Simulation summary

We ran r2SCAN on Cu$_{2}$Ge [No. 129] and found that its mean Cu Bader volume is 12.0 Å^3 and its mean Ge Bader volume is 16.6 Å^3.
When BaMg$_{2}$Pd [No. 63] is calculated with r2SCAN (remark: metallic, and in good metals electrons carry most of the heat), the K/μ is 1.83, the speed of sound (longitudinal) is 3.57 km/s, the S-wave velocity V$_{S}$ is 2.01 km/s, the average elastic wave velocity v$_{m}$ is 2.24 km/s, the characteristic Debye temperature Θ is 221 K and the minimum phonon thermal conductivity is 0.46 W/(m K).
When BaCaZnTe3 [Cmcm] is calculated with HSE06, the computed bandgap is 2.02 eV.
We ran r²SCAN+rVV10 on ordered In$_{0.5}$Al$_{0.5}$I$_{2}$ [No. 11] and found that its nearest-neighbour bond length d(Al–I) is 2.54 Å and its nearest-neighbour bond length d(In–I) is 3.40 Å.
We ran r2SCAN on HfFeRhSn [No. 216] and found that its D(E$_{F}$) with spin-orbit interaction is 0.36 per eV per atom.
We ran r2SCAN on Hf$_{2}$CrAl$_{3}$ [No. 194] and found that its magnetic moment is 0.39 Bohr magnetons per atom.
We ran r2SCAN on Na$_{3}$NpHf$_{2}$N$_{6}$ [No. 12] and found that its E$_{f}$ is -1.22 eV per atom.
We ran r2SCAN on BaPdSn$_{2}$ [No. 63] and found that its colour parameter L* is 73, its a* coordinate in CIELAB color space is 2, its CIELAB b* is 5 and its C*$_{ab}$ is 5.